{"formula": "LiAl7As6Se2", "sg": "Pmc21", "xc": "r²SCAN+rVV10", "enthalpy of formation [eV atom⁻¹]": -0.76}
{"formula": "cubic YLu3O6", "sg": "Ia-3", "xc": "r2SCAN", "enthalpy of formation [eV atom⁻¹]": -3.85}
{"formula": "Al2(CO3)3", "sg": "P63/m", "xc": "r²SCAN+rVV10", "enthalpy of formation [eV atom⁻¹]": -2.09}
{"formula": "rhombohedral Cu8Ba8KP8", "sg": "R3m", "xc": "r²SCAN+rVV10", "enthalpy of formation [eV atom⁻¹]": -0.83}
{"formula": "tetragonal Ti5Mg3Li2O3N5F2", "sg": "P4/mmm", "xc": "r2SCAN", "enthalpy of formation [eV atom⁻¹]": -2.46}
{"formula": "trigonal AlMgLiO3", "sg": "P3_112", "xc": "r2SCAN", "enthalpy of formation [eV atom⁻¹]": -2.92}
{"formula": "ZnFe2O4", "sg": "Fd-3m", "xc": "PBEsol", "enthalpy of formation [eV atom⁻¹]": -1.34, "experiment": "formation enthalpy -1188.1 kJ/mol (franklinite, 298.15 K)"}
{"formula": "triclinic scandium zirconate (Sc4Zr3O12)", "sg": "P-1", "xc": "r2SCAN", "enthalpy of formation [eV atom⁻¹]": -3.78}
{"formula": "tetragonal SnPdTi2", "sg": "I4/mmm", "xc": "r2SCAN", "enthalpy of formation [eV atom⁻¹]": -0.52}
{"formula": "Ge30Sb7", "sg": "P2/m", "xc": "r²SCAN+rVV10", "enthalpy of formation [eV atom⁻¹]": 0.06}
{"formula": "monoclinic C2SF6", "sg": "P2_1/m", "xc": "r²SCAN+rVV10", "enthalpy of formation [eV atom⁻¹]": -1.15}
{"formula": "monoclinic mercurous sulphate (Hg2SO4)", "sg": "P2/c", "xc": "r2SCAN", "enthalpy of formation [eV atom⁻¹]": -1.05, "experiment": "formation enthalpy -743.1 kJ/mol (monoclinic, 298 K)"}
{"formula": "cubic Pa2Sr2O7", "sg": "Fd-3m", "xc": "r²SCAN+rVV10", "enthalpy of formation [eV atom⁻¹]": -3.69}
{"formula": "trigonal ordered Ge0.75Si0.25O2", "sg": "P3_221", "xc": "r2SCAN", "enthalpy of formation [eV atom⁻¹]": -2.07}
{"formula": "orthorhombic Ti12PbGe11O48", "sg": "Cmmm", "xc": "r2SCAN", "enthalpy of formation [eV atom⁻¹]": -2.48}
{"formula": "orthorhombic thallium(I) metaborate (TlBO2)", "sg": "Pnma", "xc": "r²SCAN+rVV10", "enthalpy of formation [eV atom⁻¹]": -1.92}